crystal & symmetry & functional & cell volume per atom [Å³/atom] \\
\hline
intermetallic Tc₃FeAl₈ & P4/mmm & r²SCAN & 14 \\